Relaxed structures from a DFT study of the gas-phase ligand exchange ScCp2Cl + Al(CH3)3 → Sc(CH3)CpCl + Al(CH3)2Cp

They can include metastable forms and fragments. Learned potentials proposed many of the starting structures.

A free molecule (6 C, 1 Cl, 8 H and 1 Sc atoms, singlet), relaxed in ωB97X-D3(BJ):
16
pbc="F F F"
Sc 0.03 -0.499 0.914
C -0.027 -2.442 -0.06
H -0.015 -3.244 0.702
H 0.835 -2.612 -0.732
H -0.934 -2.587 -0.677
C -0.69 1.782 0.461
H -1.312 2.293 1.198
C 0.725 1.783 0.43
H 1.378 2.291 1.14
C 1.139 0.978 -0.666
H 2.17 0.775 -0.959
C -0.021 0.49 -1.32
H -0.04 -0.166 -2.189
C -1.151 0.977 -0.615
H -2.195 0.771 -0.862
Cl 0.109 -0.591 3.234

The reactants' complex (1 Al, 13 C, 1 Cl, 19 H and 1 Sc atoms, singlet), relaxed in ωB97X-D3(BJ):
35
pbc="F F F"
Sc 0.06 0.205 0.822
C -0.064 2.566 1.437
H -0.938 2.916 1.988
C 0.076 2.545 0.024
H -0.678 2.855 -0.697
C 1.343 2.007 -0.282
H 1.741 1.846 -1.283
C 1.997 1.695 0.943
H 2.996 1.27 1.049
C 1.135 2.068 2.001
H 1.348 1.968 3.064
C -0.599 -2.059 1.512
H -1.04 -2.716 0.762
C -1.307 -1.16 2.346
H -2.386 -1.007 2.345
C -0.368 -0.459 3.136
H -0.599 0.311 3.873
C 0.928 -0.942 2.808
H 1.869 -0.611 3.247
C 0.781 -1.934 1.812
H 1.592 -2.495 1.346
Cl -2.191 0.334 -0.338
Al -0.874 -0.423 -2.043
C -1.673 -2.105 -2.65
H -2.648 -1.938 -3.139
H -1.03 -2.622 -3.385
H -1.845 -2.809 -1.818
C 0.912 -0.977 -1.168
H 1.686 -0.645 -0.449
H 0.855 -2.071 -1.076
H 1.418 -0.765 -2.13
C -0.651 1.062 -3.304
H -0.061 0.743 -4.182
H -0.151 1.95 -2.885
H -1.631 1.395 -3.687

An intermediate (1 Al, 13 C, 1 Cl, 19 H and 1 Sc atoms, singlet), relaxed in ωB97X-D3(BJ):
35
pbc="F F F"
Sc -0.829 0.075 0.887
C -1.683 -1.854 -0.402
H -1.73 -1.794 -1.489
C -0.578 -2.311 0.356
H 0.364 -2.679 -0.048
C -0.931 -2.227 1.728
H -0.303 -2.516 2.569
C -2.241 -1.703 1.814
H -2.788 -1.477 2.729
C -2.706 -1.469 0.496
H -3.67 -1.034 0.233
C 1.579 -0.328 1.552
H 1.982 -1.336 1.468
C 0.905 0.212 2.653
H 0.663 -0.311 3.579
C 0.59 1.578 2.362
H 0.031 2.252 3.008
C 1.059 1.874 1.086
H 0.961 2.828 0.568
C 1.654 0.68 0.542
H 2.442 0.676 -0.222
Cl -2.492 1.547 1.749
Al 0.771 0.591 -1.594
C 1.661 2.154 -2.373
H 2.753 2.014 -2.458
H 1.491 3.095 -1.825
H 1.289 2.317 -3.401
C 1.281 -1.173 -2.289
H 0.452 -1.888 -2.397
H 2.049 -1.663 -1.665
H 1.73 -1.045 -3.29
C -1.161 1.097 -1.356
H -2.097 0.736 -0.905
H -1.159 2.19 -1.234
H -1.337 0.895 -2.433
